Calculated properties

Within ωB97M-V//ωB97X-D3(BJ), gaseous TaCl3(OiPr)2 (name: trichlorodiisopropoxotantalum) is found to have a Ta 5d share of the extra electron's orbital in the relaxed anion of 70 %, a Cl 3p share of the extra electron's orbital in the relaxed anion of 20 %, a share of the extra electron's orbital in the relaxed anion that lies outside the free atoms' occupied shells of 8 % and a root-mean-square radius of the extra electron's orbital in the relaxed anion of 1.7 Å.